First-principles data

Calculations on HfTeF2 (P4/mmm) with DFT (PBEsol) (remark: doubtful) yield a mean F–neighbor distance (2 nearest neighbors) of 2.051 Å.
Calculations on Hf2Te2H3F (Fmmm) with DFT (PBEsol) (remark: doubtful) yield a mean F–neighbor distance (2 nearest neighbors) of 2.042 Å.